Relaxed structures from a DFT study of the gas-phase protolysis WO(CH3O)Cl3 + CH3OH → WO(CH3O)2Cl2 + HCl

They can include metastable forms and fragments. Learned potentials proposed many of the starting structures.

The reactants' complex (2 C, 3 Cl, 7 H, 3 O and 1 W atoms, singlet), relaxed in ωB97X-D3(BJ):
16
pbc="F F F"
W 0.182 -0.698 1.462
C 1.724 1.532 0.049
H 2.708 1.974 0.26
H 1.699 1.125 -0.972
H 0.937 2.297 0.156
O 1.488 0.501 0.981
Cl -1.816 -1.889 1.477
Cl -1.105 1.148 2.147
Cl 1.036 -2.287 0.014
O 0.798 -1.226 2.921
C -1.252 -0.665 -1.703
H -0.359 -1.097 -2.167
H -1.91 -1.475 -1.353
H -1.777 -0.027 -2.429
O -0.807 0.135 -0.594
H -1.548 0.654 -0.249
